Simulation summary

1. encounter complex of ReCl<sub>5</sub> and HN(CH<sub>3</sub>)<sub>2</sub> in the gas-phase protolysis yielding Re(N(CH<sub>3</sub>)<sub>2</sub>)Cl<sub>4</sub> and HCl, triplet: PBE0-D3(BJ)//ωB97X-D3(BJ) (ωB97X-V for some structures) (remark: not checked against measurements; strong spin-orbit coupling is left out) enthalpy at 298 K relative to the separated reactants -124.2 kJ/mol
2. interstitial Li in amorphous Hf41Si11N48, relaxed from the largest voids, mean over sites: RPBE on r²SCAN geometries (remark: not checked against measurements; a learned potential made the glass) solution energy (against bulk Li) -0.30 eV
3. Al4Sb3As (P-43m, No. 215), Ca substituting for Al (CaAl), an ordered alloy, with the pure elements as reservoirs: HSE (remark: not converged with the cell's size; not checked against measurements) formation energy with Fermi level at valence band top (charge 0) 0.74 eV
4. monoclinic Ga2O3, Nb substituting for Ga (NbGa), charge +1, spin 1/2, on the Ga site with 6 O at a mean 2.00 Å, about Cs symmetry, nucleus: O with 2 Ga at 1.85 to 1.97 Å and 1 Nb at 2.00 Å, 2.0 Å from the atom with the most spin, mean of 2 alike: r²SCAN on HSE06 geometries (remark: in a test radical the isotropic part was over 25% off the all-electron value) isotropic ¹⁷O hyperfine coupling a -0.67 MHz, axial ¹⁷O hyperfine coupling b (A∥ = a + 2b) -4.29 MHz
5. intergranular diffusion of C along the Σ5 (210)[001] symmetrical tilt boundary in fcc Ag: GGA-PBEsol (remark: the same calculation in r2SCAN missed its lab check) migration barrier of the interstitial C (along [001]) 0.33 eV, migration barrier of the interstitial C (along [1-20]) 0.48 eV
6. an O vacancy holding one H in amorphous Ga-Sn oxide (Ga:Sn = 1:1), Fermi level at the conduction band minimum, against ½O2 and ½H2: HSE (remark: a learned potential made the glass; not checked against measurements) standard deviation over sites of the formation energy (charge +1) 0.34 eV
7. Hf0.25Zr0.75O2 in the tetragonal P42/nmc structure with Ca replacing 6.25% of the cations, charge-balanced by vacancies on 3.12% of the O sites, stress-free, one quasi-random Zr23Hf7Ca2O62 cell: LDA (remark: the same calculation in r2SCAN+rVV10 missed its lab check; the tetragonal cell is distorted, and is tetragonal only on average) mean static permittivity (at fixed strain) 34.8, lowest principal static permittivity (at fixed strain) 26.2, middle principal static permittivity (at fixed strain) 30.0, highest principal static permittivity (at fixed strain) 48.1
8. Sb at a Σ = 5 (001) twist boundary in fcc Cu, one solute atom per 0.64 nm²: r²SCAN (remark: only its sign was checked against measurements) Rice-Wang change in the work of separation per solute atom (negative if embrittling) (solute at its most stable site on either fracture surface) -1.26 eV, change in the work of separation per area (solute at its most stable site on either fracture surface) -0.32 J/m²
9. amorphous Ga-Zn oxide (Ga:Zn = 5:1), Ga atom (bonded to 4 O; to 5 O without the defect; 2.64 Å from the defect) at an O vacancy holding two H (charge +2; as one H on metal and a hydroxyl; the missing O was bonded to 3 Ga; nearest metals Ga at 1.6 Å, Ga at 2.6 Å, Ga at 3.0 Å, Ga at 3.3 Å and Ga at 3.3 Å): r²SCAN (remark: not checked against measurements; a learned potential made the glass; without the cell's charged background, about 0.2 eV higher per unit of positive charge; with the core hole its sign may differ) initial-state Ga 1s binding-energy shift (relative to its element's mean in the defect-free film) -0.10 eV, initial-state Ga 1s binding-energy shift (relative to the same atom without the defect) 0.36 eV
10. a-In–Ga–Zn–O with cation ratio In:Ga:Zn = 1:3:2, O atom (neighbours Ga at 1.93 Å (which has 3 O), Ga at 1.97 Å (4 O), Zn at 2.10 Å (5 O), In at 2.27 Å (5 O); 2.87 Å from the defect) at an O vacancy (charge 0; the missing O was bonded to 2 Ga and 1 Zn; nearest metals Ga at 1.5 Å, Ga at 1.5 Å, Zn at 2.0 Å, Ga at 2.9 Å and Zn at 3.5 Å): r²SCAN with a full core hole (remark: such values missed their lab check; a learned potential made the glass) shift of the onset of the O K-edge absorption (relative to the same atom without the defect) -0.45 eV, shift of the centroid of the O K-edge absorption (relative to the same atom without the defect) -0.02 eV
11. TiSi2 (Fddd, No. 70), randomly distributed F_Si substitutional defects, 6.2 per 100 lattice sites, or 9% of the Si sites: GGA-PBEsol (remark: many defects may have changed form on relaxing) density of states at the Fermi level 0.45 states/(eV atom)
12. amorphous indium gallium oxide with an atomic In:Ga ratio of 1:2, Ga atom (bonded to 5 O; 3.96 Å from the defect) at an O vacancy (charge 0; the missing O was bonded to 3 In and 1 Ga; nearest metals In at 1.7 Å, Ga at 2.1 Å, In at 2.3 Å, In at 2.4 Å and Ga at 3.0 Å): LAK on r²SCAN geometries (remark: such values missed their lab check; a learned potential made the glass) quadrupole coupling C_Q of ⁷¹Ga 11.8 MHz